First-principles data

Crystal  System  Functional  Mean bond length from Hg to the ligand's sulfuryl O [Å]  Mean bond length from Hg to water [Å]  Number of hydrogen bonds donated to the outer waters  Number of hydrogen bonds accepted from the outer waters
aqueous [Hg(SO4)2(H2O)4]²⁻  octahedral, singlet, ligand bound by 2 sulfuryl O; ligand, in any protonation state: sulfate  B3LYP-D4/C-PCM with 12 explicit outer waters  2.369  2.448  4  10